DFT results

r²SCAN predicts that CO3S3Sc8 (R-3m) has a Sc 3d orbital occupancy per atom of 1.8, a centre of gravity of the occupied Sc 3d states with respect to the Fermi energy of -3.02 eV, a C 2p orbital occupancy per atom of 3.4, a centre of gravity of the occupied C 2p states with respect to the Fermi energy of -3.00 eV, an O 2p orbital occupancy per atom of 5.0 and a centre of gravity of the occupied O 2p states with respect to the Fermi energy of -6.71 eV.

r2SCAN+rVV10 gives (C2H5N4)(NO3) (Cc) a formation energy of -0.16 eV per atom.

r2SCAN+rVV10 predicts that Tl2MnUTe4 (P2/m) has a distance between the nearest manganese and tellurium atoms of 2.95 Å, a distance between the nearest uranium and tellurium atoms of 3.04 Å and a distance between the nearest thallium and tellurium atoms of 3.37 Å.

r2SCAN+rVV10 shifted to the HSE06 gap predicts that C7H5BF2O3 (P21/c) has an index of refraction at 589 nm along a principal axis tilted 32° from a of 1.48, a n at 589 nm along the indicatrix axis 34° from the crystallographic c axis of 1.90 and a RI at 589 nm (along b) of 2.05.

r²SCAN gives CaLaPt10 (Pmmm) a zz component of the Ca electric-field-gradient tensor in its principal axis system of 3.33 ×10²¹ V/m², an EFG asymmetry (Ca) of 0.00, a modulus of the calcium nuclear quadrupole coupling e²Qq/h of 3.29 MHz, a frequency of the uppermost Ca NQR line of 0.704 MHz, a zz component of the La electric-field-gradient tensor in its principal axis system of 14.0 ×10²¹ V/m² and an EFG asymmetry (La) of 0.05.

r2SCAN+U predicts that BCrMgO4 (Pnma) has a ΔE to next VB (same spin) of 0.00 eV.

r²SCAN predicts that LiO10Pa4 (I4/m) has a calculated band-gap energy (incl. SOC) of 0.00 eV.

r²SCAN predicts that Mg4N4Zr (P-1) has an electron effective mass m* of 0.39 m₀.

r²SCAN gives RuTa2(P2O7)3 (P21/c) a mean atomic volume of 13.3 A^3/atom.

r²SCAN gives Sn4Sr5 (C2/m) a mean atomic volume of 36.0 A^3/atom.

r2SCAN+rVV10 predicts that AuBi4Pd (I4/mcm) has a mean ε2 over 800–2500 nm (interband only, no Drude term) of 63.

r²SCAN predicts that Fe2Ge2Mn2TaV (P-4m2) has a mean atomic spin moment of vanadium including its induced spin density of 1.79 μB, a mean atomic spin moment of manganese including its induced spin density of 2.88 μB and a mean atomic spin moment of iron including its induced spin density of 2.19 μB.